Calculated properties

crystal; space group; case; method; result
LaAlTeSe; Pm; -; GGA-PBEsol; formation energy -1.2 eV per atom
BeZnSiGeAs4; P1; -; GGA-PBEsol; formation energy -0.2 eV per atom
Nb2RuPt3Si4; P-4m2; under an applied pressure of 15 GPa; MS-PBEl; calculated band-gap energy 0.0 eV
Mo2Ag2NiAl3; P4mm; -; HSE06; "near-Fermi-level density of states (DOS, window half-width ≈ 0.2 eV) 0.348 states/eV per atom; spin polarization near the Fermi level 11.03 %; elastic stiffness constant C44 65.99 GPa; largest single-site spin moment (m_max) 1.109 Bohr magnetons; Voigt-Reuss-Hill Poisson ratio ν_VRH 0.278; aggregate compressional wave velocity V_P 5.012 km s⁻¹"